DFT results

- Cu (copper) in Fm-3m, ordered alloy with W substituting for 1 of 16 Cu atoms, neutral Cu15W cell of space group Im-3m, uniaxial tension along [110], other stress components relaxed: r2SCAN volume strain εV in tension at ε = 1% 0.3 %, volume strain εV in tension at ε = 2.5% 0.7 %, volume strain εV in tension at ε = 5% 1.1 %, volume strain εV in tension at ε = 6.2% 1.2 %, volume strain εV in tension at ε = 6.9% 1.2 %, volume strain εV in tension at ε = 7.5% 1.3 %
- GaN (gallium nitride) in F-43m, under [100] uniaxial tensile stress: r2SCAN volume strain εV in tension at ε = 1% 0.3 %, volume strain εV in tension at ε = 2.5% 0.8 %, volume strain εV in tension at ε = 5% 1.6 %, volume strain εV in tension at ε = 7.5% 2.6 %, volume strain εV in tension at ε = 10% 3.6 %, volume strain εV in tension at ε = 12.5% 4.7 %